DFT results

According to HSE06 hybrid DFT, In4Ga2AsP2Sb3 (P1) (remark: doubtful: it includes the strain energy of another functional's geometry) has an energy of mixing from In4Ga2P3Sb3 and In4Ga2As3Sb3 in the C2 structure of -0.280 meV/atom.